Calculated properties

Formula, Space group, Case, Theory, Remark, Result
"I/Si(100), coverage 10.2 I nm⁻², adsorbed on the clean p(2×2) buckled-dimer reconstruction", -, "reaction HI(g) → I(surface) + 1/2 H2(g), in-plane supercell area: 1.18 nm2", RPBE//r2SCAN+rVV10, "r2SCAN+rVV10 missed its lab check on metals; a rebuilt layer, which a real surface needn't reach", mean differential reaction energy over the range from zero to this coverage -0.71 eV
α-cristobalite SiO2(101) with 4.9 single silanols per nm², -, "gain peak (mostly the Si-O stretch of O bonded to Hf and Si) in the infrared difference spectrum (after less before, reacting groups only, field normal to the surface, 20 cm-1 line width) of the step O-H* + HfCp(NMe2)3 → O-Hf(NMe2)3* + CpH, 1.6 nm² cell", r2SCAN+rVV10, such values missed their lab check in r2SCAN+rVV10; the product may have lower forms, band position (harmonic approximation) 1074 cm-1
c-In2O3, -, "N substituting for O adjacent to a missing In atom, In site with 6 O ligands, mean bond length 2.19 Å, net spin moment 1 μB when the charge is +3 and 0 μB when it is +2", HSE06, it has rearranged away from the named sites; one charge is never the lowest (negative U); the same atoms are lower as another defect; such energies were too low in their lab check, vertical emission energy for radiative electron capture at charge state +3 1.26 eV
α-quartz GeO2, P3121, Zn at an interstitial site, DD-RSH-CAM, a lower state may be missing; the host's gap may be too wide; this method missed its lab check, (0/2+) thermodynamic transition level below the conduction band edge 2.43 eV
zinc blende GaN co-doped with 25% Sr and 25% Ti on the cation sites, -, "fully relaxed, single Ga24Sr12Ti12N48 SQS", r2SCAN+rVV10, not checked against measurements, relative energy (wurtzite phase = 0) 134.5 meV per formula unit
a bilayer of H-MoSTe (S-Mo-Te from the bottom) sliding from AbA BaB to AbA CbC stacking, -, "sites lettered from the bottom, anions in capitals", r2SCAN+rVV10, "not checked against measurements; rough, as the gap is nearly or fully closed", change in the potential step ΔV = V(vacuum above) − V(vacuum below) -8.1 mV; switchable out-of-plane polarization P_2D (half the absolute change in dipole per area) 0.036 pC/m; interlayer binding energy for AbA BaB stacking 23.12 meV/Å^2; sliding energy barrier from AbA BaB stacking 26.94 meV per unit cell; sliding energy barrier per unit area from AbA BaB stacking 2.772 meV/Å^2; activation energy for interlayer sliding from AbA CbC stacking 4.58 meV per unit cell
clean Mo(110), -, "band of the skeletal bend at CH bonded to two C and three Mo (the 2nd highest in wavenumber of 5 such; 2 modes per cell) at the reacting site after the step Pt(MeCp)Me3 → Pt(MeCp)Me2* + Me*, slab model with a cell area of 1.1 nm²", r2SCAN+rVV10, "such values missed their lab check in r2SCAN+rVV10; other bonds also changed, which the equation doesn't show; the product may have lower forms", harmonic vibrational frequency of the band's lowest mode 537 cm-1; harmonic vibrational frequency of the band's highest mode 564 cm-1
gas-phase dissociative electron attachment e⁻ + InMe2(SiCl3) → InMe(SiCl3) + CH3⁻, -, -, CCSD(T)//ωB97X-D3(BJ), not checked against measurements, thermochemical threshold at 0 K 2.64 eV
InGaZnO4 quenched into the amorphous state at 3 K ps⁻¹, -, nearest metal to an H on metal at an O vacancy holding one H (charge -1; with two electrons trapped on metals), r2SCAN ΔSCF, "not checked against measurements; a learned potential made the glass; without the cell's charged background, about 0.2 eV higher per unit of positive charge; some sites may ionize in a larger cell; some sites include a lasting rearrangement of the glass; most sites are probably less stable than at charge +1", "average Zn 2p binding energy shift for 14 sites occupied by Zn, with respect to the Zn average in the defect-free film 0.05 eV; minimum Zn 2p core-level shift (CLS) across 14 Zn sites, referenced to the mean Zn binding energy in the defect-free film -0.43 eV; maximum ΔEB(Zn 2p) over 14 Zn-occupied sites, referenced to the mean for Zn in the defect-free film 0.27 eV; Zn 2p core-level shift (CLS) from the mean Zn 2p binding energy of the defect-free film, averaged over the 11 sites with 3 O and 1 H nearest neighbours 0.11 eV; Zn 2p core-level shift (CLS) from the mean Zn 2p binding energy of the defect-free film, averaged over the 3 sites with 4 O and 1 H nearest neighbours -0.17 eV"
clean Ru(0001), -, "C atom (bonded to H and 2 C, and to Ru of the surface; C-C 1.44 to 1.48 Å, C-surface Ru 2.17 Å; one of 2 alike) of intact adsorbed Mo(C6H6)2, surface coverage 0.99 nm⁻²", r2SCAN+rVV10, "partly dissociated, with a bond stretched by over 18%; at best metastable, as a reacted form is lower", carbon–hydrogen bond length 1.09 Å; Δz above the uppermost heavy atom of the adsorbate-free surface 2.2 Å
baddeleyite-type HfO2, -, "Nb substituting for Hf adjacent to N at an interstitial site, charge -1, spin 1/2, about C1 symmetry, nucleus: Hf with 7 O at 2.05 to 2.24 Å, 4.09 Å from the atom with the most spin", r2SCAN on HSE06 geometries, hardly checked against measurements for such a metal; this charge is never the stable one; the isotropic part lacks core polarization, isotropic component of the ¹⁷⁷Hf hyperfine tensor 6.35 MHz; ¹⁷⁷Hf anisotropic hyperfine parameter b (A∥ = a + 2b) 0.57 MHz
hexagonal La2O3, P-3m1, "Ge substituting for La adjacent to Ge substituting for La, charge -1, spin 1/2, about C1 symmetry, nucleus: Ge with 3 O at 1.78 to 1.82 Å, part of the defect and with the most spin", PBEsol on HSE06 geometries, this charge is never the stable one; the isotropic part lacks core polarization, ⁷³Ge isotropic HF parameter a -483 MHz; b(⁷³Ge) (hyperfine tensor with A∥ = a + 2b) -16.3 MHz